Computed values

Task: estimate the ωB97X-D3(BJ) result for gaseous Ni(CO)3(py)⁻ (doublet, in loosely held pieces, anion of: tricarbonyl(pyridine)nickel).
Answer: Hirshfeld charge of the nickel atom -0.19 e and Hirshfeld spin density on Ni 0.09

Q: What does ωB97X-D3(BJ) give for gaseous Ni(OH)(dmap)⁺ (doublet, cation of: (1-dimethylamino-2-propoxo)(hydroxo)nickel)?
A: The Hirshfeld charge of the nickel atom is 0.53 e, the Hirshfeld charge on the OH ligand is -0.10 e, the Hirshfeld charge on the 1-dimethylamino-2-propoxo ligand is 0.58 e, the Hirshfeld spin density on Ni is 0.70, the spin population (Hirshfeld) of the hydroxido ligand is 0.14 and the Hirshfeld spin population on the 1-dimethylamino-2-propoxo ligand is 0.16.